First-principles data

compound	space group	system	theory	frequency of the lowest Γ-point optical mode (negative values denote imaginary frequencies) [cm-1]
cubic MnPtGa	F-43m, #216	cell parameters taken from MnPtSb	DFT-PBE	104.1